DFT results

With LAK + a wind-force scattering model, we obtain for the jump of one host Ni atom into a neighboring Ni vacancy in NiSi (Pnma) (2.69 Å jump with fractional vector -0.02, -0.5, -0.38) (remark: the same calculation in r2SCAN missed its lab check; its sign is often wrong in transition metals) an electron-wind coefficient K, the wind's effective charge times the resistivity (negative if pushed along the electron flow) (current along the jump) of -183 μΩ cm.
Calculations on an O atom (bonded to 1 In, 1 Ga and 2 Zn; 3.49 Å from the defect) at interstitial H (charge +1; as a hydroxyl; nearest metals Zn at 2.5 Å, In at 2.6 Å, Ga at 2.7 Å, In at 2.8 Å and Zn at 2.9 Å) in amorphous In-Ga-Zn oxide (In:Ga:Zn = 1:1:4) with LAK on r2SCAN geometries (remark: such values missed their lab check; a learned potential made the glass) yield a quadrupole coupling C_Q of ¹⁷O of 2.43 MHz.
With r2SCAN+rVV10//rev-vdW-DF2, we obtain for Rh(CH2CHCH2)3 adsorbed on Rh(111) (remark: the same calculation in rev-vdW-DF2 missed its lab check; the slab's lower magnetic state isn't used) an adsorption energy (negative if bound) of -1.62 eV and a formation energy (against Rh(s), CH4(g) and H2(g)) of 9.87 eV.
Calculations on a bilayer of α-In2Se3-type In2S3 (fourfold side up) on α-In2Se3-type In2S3 (fourfold side down) midway between AbBcA BaCcB and AbBcA CbAaC stacking (registry given bottom first, anions in caps) with LDA (remark: not checked against measurements; a layer's own planes slip at some shifts, so it may keep its form only by symmetry) yield an energy relative to AbBcA BaCcB stacking of 22.70 meV per unit cell and an interlayer spacing between the facing atomic planes of 2.922 Å.
With scalar-relativistic LDA, we obtain for an isolated pair of neutral He and Ta atoms (lowest electronic state found, relative to the separate atoms) (remark: not checked against measurements; lacks spin-orbit coupling, which matters here) an interaction energy (0.6 Å apart) of 139.0 eV, an interaction energy (0.7 Å apart) of 82.30 eV, an interaction energy (0.8 Å apart) of 50.62 eV, an interaction energy (0.9 Å apart) of 31.72 eV, an interaction energy (1 Å apart) of 19.94 eV and an interaction energy (1.1 Å apart) of 12.37 eV.
With LAK on r2SCAN geometries, we obtain for an O atom (neighbours Ga at 1.86 Å (which has 5 O), Zn at 1.94 Å (4 O), In at 2.13 Å (5 O); 2.62 Å from the defect) at an O vacancy (charge 0; the missing O was bonded to 2 Ga and 1 Zn; nearest metals Zn at 1.6 Å, Ga at 1.8 Å, Ga at 1.8 Å, Zn at 3.2 Å and In at 3.4 Å) in amorphous InGaZnO4 generated with a cooling rate of 270 K/ps (remark: such values missed their lab check; a learned potential made the glass) a quadrupole coupling C_Q of ¹⁷O of -3.34 MHz and a field-gradient asymmetry η of 0.78.
Calculations on the removal of one iodine atom from an isolated SiFClBrI molecule to leave SiFClBr with r2SCAN-D4//ωB97X-D3(BJ) (remark: not checked against measurements) yield a bond dissociation energy at 0 K of 3.04 eV.
Calculations on a Zn atom (bonded to 4 O; 3.89 Å from the defect) at an O vacancy (charge 0; the missing O was bonded to 1 In and 3 Zn; nearest metals Zn at 1.7 Å, Zn at 1.9 Å, In at 2.2 Å, Zn at 2.4 Å and Zn at 3.1 Å) in amorphous In-Zn oxide (In:Zn = 1:3) with HSE06 on r2SCAN geometries (remark: such values missed their lab check; a learned potential made the glass; it may ionize in a larger cell; the sign means little, as η is near 1) yield a quadrupole coupling C_Q of ⁶⁷Zn of -16.4 MHz.
With DD-RSH-CAM, we obtain for a titanium atom occupying a zirconium lattice site in ferroelectric orthorhombic ZrO2 a distance from the Ti atom to its nearest neighbour, O (charge -2) of 2.16 Å and a displacement of the Ti atom from the lattice site (charge -2) of 0.06 Å.
Calculations on gaseous SiClI2 (name: chlorodiiodosilyl radical) with ωB97M-V//ωB97X-D3(BJ) yield a I 5p share of the orbital emptied by vertical ionization of 37 %, a Si 3p share of the orbital emptied by vertical ionization of 30 %, a Si 3s share of the orbital emptied by vertical ionization of 20 %, a Cl 3p share of the orbital emptied by vertical ionization of 10 % and a root-mean-square radius of the orbital emptied by vertical ionization of 2.2 Å.
With r2SCAN with HSE06 band edges, we obtain for a magnesium interstitial defect in fluorite CaF2 (remark: a lower state may be missing; the guest may have taken a host atom's site; the carriers may be the host's own; the host's gap may be too narrow) a transition level above valence band (+2/0) of 8.07 eV and a transition level below conduction band (+2/0) of 1.37 eV.
Calculations on Hf0.5Zr0.5O2 with the monoclinic P21/c structure, Ho acceptors on 6.25% of the cation sublattice, O-site vacancies (1.56%) providing charge compensation (zero stress, one Hf15Zr15Ho2O63 special quasirandom structure (SQS)) with r2SCAN+rVV10 yield a mean Bader charge of Ho of 2.20 e, a mean Bader charge of Hf of 2.72 e, a mean Bader charge of Zr of 2.68 e and a mean Bader charge of O of -1.35 e.